Calculated properties

| crystal | space group | functional | V/N [Å^3/atom] |
|---|---|---|---|
| Na3Sb(AsF6)2F6 | P-3 | DFT (r2SCAN) | 14.1 |